Calculated properties

crystal & symmetry & method & reflectance at 450 nm [%] & reflectance at 550 nm [%] & reflectance at 633 nm [%] & reflectance at 650 nm [%] \\
\hline
Th2AsI2 & P-3m1 & r2SCAN+rVV10 & 14 & 29 & 32 & 33 \\